DFT results

compound & symmetry & functional & remark & E_form [eV/atom] \\
\hline
Ba2SiGeO6 & Fm-3m & r²SCAN & - & -2.52 \\
Ga5As4Sb & I-4m2 & HSE & - & -0.40 \\
Ag4O3 & I41/amd & HSE & - & 0.10 \\
VFeO3 & R3c & r²SCAN & - & -2.08 \\
SrCuAgSnSSe3 & P1 & GGA-PBEsol & - & -0.69 \\
InNbO4 & F-43m & BEEF-vdW & - & -2.15 \\
W6GeSi & Pm-3 & GGA-PBEsol & - & 0.00 \\
LaPdAs & P63/mmc & HSE & - & -1.51 \\
Rb2PbSe2O8 & R-3m & WC & doubtful: it includes the strain energy of another functional's geometry & -1.21 \\
Ca2La2AlGa3Si4 & Cm & PET-OMAD-S (machine-learned potential) & - & -0.57 \\
Cs2SrI3Cl & Immm & DFT-LDA & doubtful: it includes the strain energy of another functional's geometry & -2.02 \\
Cr3Co6InGa2 & Immm & GGA-PBEsol & - & -0.01 \\